At the r2SCAN level, interstitial molecular O2 in amorphous In-Ga-Zn-O with In:Ga:Zn of 2:3:1 (at a site beside a void where it rests at charge 0 as a triplet O2 molecule, with O bonded to no metal, and O bonded to no metal) (remark: a learned potential made the glass; not checked against measurements, and a related check on crystals missed; one site in one model) shows a (0/-2) charge transition level below the CBM of 0.19 eV, a (0/-1) charge transition level below the CBM of 0.18 eV and a (-1/-2) charge transition level below the CBM of 0.19 eV.
According to r2SCAN, substitutional N at the O site in amorphous InGaZnO4 (at an O site originally bonded to In at 2.06 Å, Zn at 2.16 Å, In at 2.21 Å, In at 2.24 Å) (remark: a learned potential made the glass; not checked against measurements, and a related check on crystals missed; a single hole may be bound too weakly; one site in one model; includes a lasting rearrangement of the glass) has a (0/-1) charge transition level below the CBM of 0.75 eV and a (0/-1) charge transition level above the VBM of 0.70 eV.
At the HISS level, interstitial O in amorphous In-Ga-Zn-O with an In:Ga:Zn atomic ratio of 5:1:6 (at a site where it rests at charge 0 as a peroxide ion, with O bonded to Zn at 2.00 Å, In at 2.18 Å, and O bonded to Zn at 2.05 Å, In at 2.20 Å, In at 2.34 Å) (remark: a learned potential made the glass; not checked against measurements, and a related check on crystals missed; a single hole may be bound too weakly; one site in one model; includes a lasting rearrangement of the glass) shows a (0/-1) charge transition level below the CBM of 1.00 eV, a (-1/-2) charge transition level below the CBM of 1.63 eV, a (0/-1) charge transition level above the VBM of 2.11 eV and a (-1/-2) charge transition level above the VBM of 1.49 eV.
According to r2SCAN, V_O defect in amorphous In-Zn oxide, In/Zn = 1/1 (mean over samples) (remark: a learned potential made the glass; not checked against measurements; the RPA puts such levels lower in energy; some of its traps are shallow in r2SCAN, and may ionise in a larger cell) has an E_CBM − ε(+2/0), each charge state in its own ground-state site of -0.55 eV.
According to r2SCAN, the N-for-O substitution in amorphous Ga-Zn oxide with 1 Ga to every 5 Zn (mean over sites) (remark: a learned potential made the glass; not checked against measurements, and a related check on crystals missed; a single hole may be bound too weakly) has a (+1/0) charge transition level below the CBM of 1.14 eV, a (0/-1) charge transition level below the CBM of 0.55 eV, a (+1/0) charge transition level above the VBM of 0.19 eV and a (0/-1) charge transition level above the VBM of 0.78 eV.
According to HISS, one F atom replacing one O atom in amorphous In-Ga-Zn oxide (In:Ga:Zn atomic ratio 5:1:3) (at an O site originally bonded to Zn at 1.91 Å, Zn at 1.98 Å, In at 2.16 Å, In at 2.23 Å) (remark: a learned potential made the glass; not checked against measurements; one site in one model) has a (+1/-1) charge transition level below the CBM of -1.42 eV.
At the r2SCAN level, interstitial molecular O2 in amorphous In-Ga-Zn-O with In:Ga:Zn of 1:3:2 (mean over sites beside voids) (remark: a learned potential made the glass; not checked against measurements, and a related check on crystals missed) shows a (0/-2) charge transition level below the CBM of 0.50 eV, a (0/-1) charge transition level below the CBM of 0.51 eV and a (-1/-2) charge transition level below the CBM of 0.49 eV.
According to DD-PBE0, interstitial O in amorphous In-Ga oxide (In:Ga = 1:1) (at a site where it rests at charge 0 as a peroxide ion, with O bonded to Ga at 1.92 Å, Ga at 2.08 Å, In at 2.56 Å, and O bonded to Ga at 2.07 Å, In at 2.12 Å) (remark: a learned potential made the glass; not checked against measurements, and a related check on crystals missed; one site in one model) has a (0/-2) charge transition level below the CBM of 1.11 eV and a (0/-2) charge transition level above the VBM of 2.66 eV.
At the HSE06 level, CH3 on N's site in free-standing monolayer h-BN (remark: the carrier is lower when delocalised; the same atoms are lower as another defect; one charge is never the lowest in HSE06 (negative U); the conduction band edge is a weakly bound state; such values missed their lab check) shows a (+1/0) charge transition level below the CBM of 6.50 eV and a (0/-1) charge transition level below the CBM of -0.88 eV.
According to HSE06 (relaxed in HSE06), one N atom replacing one O atom in amorphous In-Ga-Zn oxide (In:Ga:Zn atomic ratio 3:1:2) (at an O site originally bonded to Ga at 1.85 Å, Zn at 2.02 Å, Zn at 2.05 Å, In at 2.11 Å) (remark: a learned potential made the glass; not checked against measurements, and a related check on crystals missed; one site in one model; includes a lasting rearrangement of the glass) has a (+1/0) charge transition level below the CBM of 0.16 eV, a (+1/-1) charge transition level above the VBM of 1.75 eV and a (+1/0) charge transition level above the VBM of 2.06 eV.
At the r2SCAN level, an interstitial O2 molecule in amorphous In-Ga oxide (In:Ga = 1:5) (at a site beside a void where it rests at charge 0 as a triplet O2 molecule, with O bonded to no metal, and O bonded to no metal) (remark: a learned potential made the glass; not checked against measurements, and a related check on crystals missed; one site in one model) shows a (0/-1) charge transition level below the CBM of 0.90 eV.
According to HSE06 (relaxed in HSE06), F on O's site in amorphous In-Zn oxide (In:Zn = 5:1) (at an O site originally bonded to Zn at 2.04 Å, In at 2.27 Å, In at 2.32 Å, In at 2.43 Å, In at 2.53 Å) (remark: a learned potential made the glass; not checked against measurements; one site in one model) has a (+1/-1) charge transition level below the CBM of -1.13 eV.
At the HISS level, an O vacancy in amorphous In-Ga-Zn oxide (In:Ga:Zn = 3:1:1) (168-atom sample no. 4) (remark: a learned potential made the glass; not checked against measurements) shows an E_CBM − ε(+2/0), each charge state in its own ground-state site of 0.04 eV.
According to r2SCAN, the N-for-O substitution in amorphous In-Zn oxide with 1 In to every 2 Zn (at an O site originally bonded to In at 2.11 Å, In at 2.13 Å, In at 2.26 Å, In at 2.32 Å) (remark: a learned potential made the glass; not checked against measurements, and a related check on crystals missed; the RPA puts such levels lower in energy; one site in one model; includes a lasting rearrangement of the glass) has a (+1/-1) charge transition level below the CBM of 0.45 eV.
At the DD-PBE0 level, one N atom replacing one O atom in amorphous In-Ga-Zn oxide (In:Ga:Zn atomic ratio 2:2:1) (at an O site originally bonded to In at 2.10 Å, In at 2.11 Å, In at 2.16 Å, In at 2.65 Å) (remark: a learned potential made the glass; not checked against measurements, and a related check on crystals missed; a single hole may be bound too weakly; one site in one model) shows a (+1/0) charge transition level below the CBM of 1.37 eV, a (0/-1) charge transition level below the CBM of 1.67 eV, a (+1/0) charge transition level above the VBM of 2.00 eV and a (0/-1) charge transition level above the VBM of 1.70 eV.
At the HISS level, one N atom replacing one O atom in amorphous In-Ga-Zn oxide (In:Ga:Zn atomic ratio 4:1:1) (at an O site originally bonded to In at 2.08 Å, In at 2.12 Å, In at 2.13 Å) (remark: a learned potential made the glass; not checked against measurements, and a related check on crystals missed; one site in one model) shows a (+1/-1) charge transition level below the CBM of 0.45 eV and a (+1/-1) charge transition level above the VBM of 2.54 eV.